{"compound": "Ba11InSb2As7", "space_group": "Iba2", "method": "HSE", "calculated least direct gap [eV]": 1.39}
{"compound": "ordered Hg₀.₅Cd₀.₅Te", "space_group": "#160", "method": "r²SCAN", "density [g/cm³]": 6.67, "energy above competing phases [meV/atom]": 4, "cohesive energy [eV/atom]": 1.90}
{"compound": "β-NaFeO2-type zinc germanium nitride", "method": "G0W0 with spin-orbit coupling", "calculated band gap [eV]": 3.40, "lab value": "band gap 3.4 eV (photoluminescence)"}
{"compound": "Ag2AuIrS4", "space_group": "Pbam", "system": "(110) surface", "method": "r²SCAN", "surface energy [J/m²]": 0.61}
{"compound": "CsHo₂Te₃", "space_group": "#164", "method": "r²SCAN", "bulk modulus [GPa]": 38}
{"compound": "Nb₂Mn₃Ni", "space_group": "#194", "method": "r²SCAN", "largest atomic moment [μB]": 2.99, "magnetisation [T]": 0.00, "size of the spin polarisation at Fermi level [%]": 0.00, "lead of parallel spins over the best other order [meV per magnetic atom]": -49}
{"compound": "Sr₂Hg₃CdO₆", "space_group": "#12", "method": "SCAN", "net magnetic moment [μB per atom]": 0.00}
{"compound": "copper vanadium selenide", "space_group": "#215", "method": "r²SCAN", "volume [Å³ per atom]": 21.7}
{"compound": "Ga₃GeO₆", "space_group": "#8", "method": "r²SCAN", "net magnetic moment [μB per atom]": 0.00}
{"compound": "GeSi2", "space_group": "P-3m1", "method": "r2SCAN+rVV10", "bulk modulus [GPa]": 90}
{"compound": "cubic Laves phase PrOs₂", "method": "r²SCAN", "density [g/cm³]": 15.21, "energy above competing phases [meV/atom]": 39, "states at Fermi level [per eV per atom]": 1.14}
{"compound": "Ca₆CBi₂", "space_group": "#123", "method": "r²SCAN", "net magnetic moment [μB per atom]": 0.00}
{"compound": "CsFe2As2", "space_group": "I4/mmm", "method": "HSE", "calculated least direct gap [eV]": 1.34}
{"compound": "BaBi₃O₄SeCl(001) slab", "space_group": "#129", "method": "r²SCAN", "ionization potential [eV]": 4.76}
{"compound": "Ge₃Te₄S₂", "space_group": "#43", "system": "temperature: 300", "method": "r²SCAN", "lattice thermal conductivity in its best direction at 300 K by the Boltzmann equation in r2SCAN [W/(m K)]": 0.40, "mean lattice thermal conductivity with one isotope of each element at 300 K by the Boltzmann equation in r2SCAN [W/(m K)]": 0.30, "share of the heat-carrying phonons' scattering that is by four-phonon collisions at 300 K by the Boltzmann equation in r2SCAN [%]": 23.3, "free path beyond which half of the heat is carried at 300 K by the Boltzmann equation in r2SCAN [nm]": 6.7, "lattice thermal conductivity along a at 300 K by the Boltzmann equation in r2SCAN [W/(m K)]": 0.27, "lattice thermal conductivity along b at 300 K by the Boltzmann equation in r2SCAN [W/(m K)]": 0.40}
{"compound": "Rb3Ag2GaSeS3", "space_group": "P21/c", "method": "r2SCAN+rVV10", "volume [Å³ per atom]": 30.1}
{"compound": "YIn₁₁N₁₂", "space_group": "#36", "method": "r2SCAN+rVV10", "shear modulus [GPa]": 52, "Young's modulus [GPa]": 138}
{"compound": "CuBe₂BS₄", "space_group": "#62", "method": "a fit to the RPA's screening (on r2SCAN's bands)", "inverse range of the screening [Å⁻¹]": 1.34}
{"compound": "LuCuO₂", "space_group": "#194", "system": "temperature: 300", "method": "r²SCAN", "lattice thermal conductivity in its best direction at 300 K by the Boltzmann equation in r2SCAN [W/(m K)]": 23.09, "mean lattice thermal conductivity with one isotope of each element at 300 K by the Boltzmann equation in r2SCAN [W/(m K)]": 21.26, "share of the heat-carrying phonons' scattering that is by four-phonon collisions at 300 K by the Boltzmann equation in r2SCAN [%]": 11.6, "free path beyond which half of the heat is carried at 300 K by the Boltzmann equation in r2SCAN [nm]": 177.9, "lattice thermal conductivity along a at 300 K by the Boltzmann equation in r2SCAN [W/(m K)]": 20.00, "lattice thermal conductivity along b at 300 K by the Boltzmann equation in r2SCAN [W/(m K)]": 20.00}
{"compound": "half-Heusler TiPdSn", "space_group": "#216", "method": "r²SCAN", "net magnetic moment [μB per atom]": 0.00}
{"compound": "ErLuTe2", "space_group": "R-3m", "method": "GGA-PBEsol", "volume [Å³ per atom]": 26.7}
{"compound": "ZnIn₃AsSe₄", "space_group": "#160", "method": "r²SCAN", "net magnetic moment [μB per atom]": 0.00}
{"compound": "Zr₃Se₄(010) slab", "space_group": "#65", "method": "r²SCAN", "remark": "perhaps lowered by a distortion", "surface energy [J/m²]": 0.47}
{"compound": "Ta10Sb5As2Te", "space_group": "Pm", "method": "r2SCAN+rVV10", "volume [Å³ per atom]": 20.2}